Computed values

* Sr2IrCd (Cm, #8), biaxial ε∥ = +2.25%, (001) plane: PBEsol (remark: without LO-TO splitting) ω_max(Γ) 162 cm⁻¹